## trigonal Co4Cu3Al7 (No. 156)
EAM (force field) results
remark: doubtful: it relaxed to a cell whose proportions differ from the given one's by over 8%
elastic constant C44: 30.04 GPa
Poisson's ratio (Hill average): 0.326
longitudinal speed of sound in a polycrystal: 4.848 km/s
transverse speed of sound in a polycrystal: 2.465 km/s
elastic Debye temperature: 341.8 K